Within HSE06, Rh$_{2}$MgB$_{2}$ (space group I4/mmm) is found to have a theoretical band gap of 0.00 eV.
ZnCaBaAs$_{2}$ (space group Cmc2$_{1}$) was studied in mBEEF (remark: doubtful: it includes the strain energy of another functional's geometry), where its formation energy equals -1.12 eV/atom.